| compound | space group | case | method | remark | result |
|---|---|---|---|---|---|
| monoclinic TaLaBa<sub>2</sub>O<sub>6</sub> | C2/m, #12 | (001)-plane biaxial strain: -3%, cell clamped out of plane | PET-OMAD-S (machine-learned potential) | - | E<sub>strain</sub> 23.34 meV/atom; mean biaxial stress (tension positive) -8.259 GPa |
| cubic lithium antimonide | - | [110]–[001] shear strain: +2.4% | r²SCAN | - | lowest Γ-point phonon frequency excluding acoustic modes (imaginary reported as negative) 151.7 cm^-1 |
| tetragonal ordered Mg<sub>0.5</sub>Zn<sub>0.5</sub>O | P-4m2, #115 | (001) biaxial strain, ε = -1% | PET-OMat-S (machine-learned potential) | - | mean phonon thermal conductivity κ<sub>ph</sub> at a temperature of 300 K 30.51 W/m·K; κ<sub>lat</sub> ⊥ c at 300 K 35.00 W/m·K; lattice contribution to the c-axis thermal conductivity at 300 K 21.52 W/m·K; lattice thermal conductivity (κ<sub>xx</sub> + κ<sub>yy</sub> + κ<sub>zz</sub>)/3 at 300 K with one isotope per element 32.63 W/m·K |
| tetragonal CaRbH<sub>2</sub>F | P4/mmm, #123 | uniaxial strain ε = -0.8% along [100] | r²SCAN | without LO-TO splitting | highest-frequency Γ mode without LO–TO splitting 1186 cm^-1 |